crystal, space group, theory, formation energy [eV per atom]
VNO2Cl6, Cmmm, rev-vdW-DF2, -0.69
La₂CoIr₃B₄C₂, "C222, orthorhombic", PBEsol, -0.53